{"formula": "Nb3Mo4", "sg": "R-3m", "xc": "HSE", "remark": "doubtful: it includes the strain energy of another functional's geometry", "E_f [eV/atom]": -0.15}
{"formula": "MgNiCo2N", "sg": "P4/mmm", "xc": "LDA", "remark": "doubtful: it includes the strain energy of another functional's geometry", "E_f [eV/atom]": -0.28}
{"formula": "Pd3W2Nb", "sg": "P4/mmm", "xc": "rev-vdW-DF2", "remark": "doubtful: it includes the strain energy of another functional's geometry", "E_f [eV/atom]": -0.03}
{"formula": "Be4NaAs3", "sg": "R-3m", "xc": "HSE", "remark": "doubtful: it includes the strain energy of another functional's geometry", "E_f [eV/atom]": -0.30}
{"formula": "Sr5CaAs4", "sg": "P-3m1", "xc": "LAK", "remark": "doubtful: it includes the strain energy of another functional's geometry", "E_f [eV/atom]": -1.19}
{"formula": "TiMo2VSi4", "sg": "Pmm2", "xc": "RPA@r2SCAN", "E_f [eV/atom]": -0.27}
{"formula": "Rh2Ru", "sg": "Immm", "xc": "GGA-PBEsol", "E_f [eV/atom]": 0.01}
{"formula": "NiLiHf", "sg": "I4mm", "xc": "AM05", "E_f [eV/atom]": -0.03}
{"formula": "AlPd2La", "sg": "R-3m", "xc": "optB86b-vdW", "E_f [eV/atom]": -0.87}
{"formula": "NiRuSi2", "sg": "Cm", "xc": "r²SCAN", "E_f [eV/atom]": -0.51}
{"formula": "Ga4PAs2Sb", "sg": "I-42m", "xc": "PET-OMat-S (machine-learned potential)", "E_f [eV/atom]": -0.29}
{"formula": "In6AuCu2Pd3", "sg": "R-3", "xc": "r²SCAN", "E_f [eV/atom]": -0.29}